{"compound": "MgO3Zn2", "space_group": "P3m1, no. 156", "system": "under biaxial strain of +1% in the (0001) plane", "method": "DFT (PBEsol)", "E_strained − E_unstrained [meV per atom]": 1.713, "⟨σ∥⟩ (tension positive) [GPa]": 2.490}